Calculated properties

Calculations on the reaction Ru(dmpd)2* → Ru(CH3C(CH)CHC(CH2)CH3)(dmpd)* + H* on Ru(0001) precovered with 10.1 H per nm² (1.59 nm² cell, dmpd: 2,4-dimethylpentadienyl) with rev-vdW-DF2 (remark: this method missed its lab check on clean surfaces' barriers; the barrier may be too high, as the path starts above the reactants' lowest state; the search may have missed a lower arrangement of the layer; any barrier to entering the layer is left out; only an estimate, as no saddle converged) yield an apparent activation barrier, referenced to the gas-phase reactant of -0.23 eV.

With r2SCAN+rVV10//rev-vdW-DF2, we obtain for the reaction Mo(CH2CHCH2)Cp(CO)2* → MoCp(CO)2* + CH2CHCH2* on Mo(110) precovered with 4.6 H per nm² (cell cross-section 1.75 nm^2) (remark: the same calculation in rev-vdW-DF2 missed its lab check on clean surfaces' barriers; only an estimate, as no saddle converged) an apparent activation barrier, referenced to the gas-phase reactant of -5.58 eV.